Simulation summary

r²SCAN gives YAuK2Cl6 (Fm-3m, cubic) (same cell size and shape as K2AuSbCl6) an average nearest-neighbor distance ⟨dNN⟩ of 2.839 Å and a mean distance between the yttrium site and the 6 closest atoms of 2.605 Å.
r²SCAN predicts that Hg2SSe (Cm) (on the lattice of Cd2SSe) has an average nearest-neighbor distance ⟨dNN⟩ of 2.576 Å and a mean distance between the mercury site and the 4 closest atoms of 2.604 Å.
PBEsol gives zinc-blende CdS (F-43m) (+1.5% biaxial strain in the (110) plane, other dimensions held) an average nearest-neighbor distance ⟨dNN⟩ of 2.549 Å, a shortest Cd nearest-neighbour distance of 2.549 Å and a longest Cd–neighbour distance in the first coordination sphere of 2.553 Å.
r2SCAN+D3(BJ) predicts that WSSe (R3m, rhombohedral) (same cell size and shape as ReSSe) (remark: doubtful) has an average nearest-neighbor distance ⟨dNN⟩ of 2.442 Å and a mean distance between the tungsten site and the 6 closest atoms of 2.461 Å.
PBE predicts that CrVO3 (R3c) (+1.5% shear strain between [1-100] and [11-20]) has an average nearest-neighbor distance ⟨dNN⟩ of 1.963 Å, a shortest Cr nearest-neighbour distance of 1.970 Å and a longest Cr–neighbour distance in the first coordination sphere of 2.041 Å.
r²SCAN gives CdAu2Y (Fm-3m, cubic) (same cell size and shape as YAu2In) an average nearest-neighbor distance ⟨dNN⟩ of 3.011 Å and a mean distance between the cadmium site and the 8 closest atoms of 3.011 Å.
PBE gives ordered Pb3Cd0.5Zn0.5Se4 (P2/m, monoclinic) (under biaxial strain of +3% in the (001) plane, other dimensions fixed) an average nearest-neighbor distance ⟨dNN⟩ of 2.860 Å, a shortest Zn nearest-neighbour distance of 2.462 Å and a longest Zn–neighbour distance in the first coordination sphere of 2.462 Å.
PBE gives a sheet of LaTe3 (-1% biaxial strain in its plane) an average nearest-neighbor distance ⟨dNN⟩ of 3.173 Å, a geometric thickness (center to center of the outermost atoms) of 9.656 Å, a shortest La nearest-neighbour distance of 3.247 Å and a longest La–neighbour distance in the first coordination sphere of 3.434 Å.
PBE predicts that PbGeO4 (I4_1md, tetragonal) (same cell size and shape as PbSiO4) has an average nearest-neighbor distance ⟨dNN⟩ of 1.903 Å and a mean distance between the germanium site and the 4 closest atoms of 1.869 Å.
PBEsol gives a sheet of TaWS2Se2 (+1.6% uniaxial strain in its plane, at right angles to a shortest lattice vector, other dimensions held) an average nearest-neighbor distance ⟨dNN⟩ of 2.460 Å, a geometric thickness (center to center of the outermost atoms) of 3.416 Å, a shortest W nearest-neighbour distance of 2.407 Å and a longest W–neighbour distance in the first coordination sphere of 2.557 Å.
PBE+D3(BJ) predicts that ReW2NbSe8 (P3m1, trigonal) ([11-20]–[1-100] shear strain: +3%) has an average nearest-neighbor distance ⟨dNN⟩ of 2.535 Å, a shortest Re nearest-neighbour distance of 2.502 Å and a longest Re–neighbour distance in the first coordination sphere of 2.531 Å.
PBE predicts that magnesium selenide (F-43m, cubic) (same cell size and shape as MgS) has an average nearest-neighbor distance ⟨dNN⟩ of 2.466 Å and a mean distance between the selenium site and the 4 closest atoms of 2.466 Å.
PBEsol predicts that ordered Mn2Ga0.5Al0.5B2 (Cmmm, orthorhombic) (under biaxial strain of +2% in the (010) plane, other dimensions fixed) has an average nearest-neighbor distance ⟨dNN⟩ of 2.020 Å, a shortest Mn nearest-neighbour distance of 2.152 Å and a longest Mn–neighbour distance in the first coordination sphere of 2.164 Å.
PBEsol gives Al3P2As (Imm2, orthorhombic) (uniaxial strain ∥ [001]: +2%, transverse dimensions constant) an average nearest-neighbor distance ⟨dNN⟩ of 2.398 Å, a shortest As nearest-neighbour distance of 2.456 Å and a longest As–neighbour distance in the first coordination sphere of 2.471 Å.
PBEsol gives MnNi3Al2 (P4/mmm) (-2.25% uniaxial strain along [100], other dimensions held) an average nearest-neighbor distance ⟨dNN⟩ of 2.458 Å, a shortest Al nearest-neighbour distance of 2.452 Å and a longest Al–neighbour distance in the first coordination sphere of 2.469 Å.
PBEsol gives Hf2ZrTiO8 (Cmmm) (+2.4% biaxial strain in the (010) plane, other dimensions held) an average nearest-neighbor distance ⟨dNN⟩ of 2.043 Å, a shortest Zr nearest-neighbour distance of 2.081 Å and a longest Zr–neighbour distance in the first coordination sphere of 2.149 Å.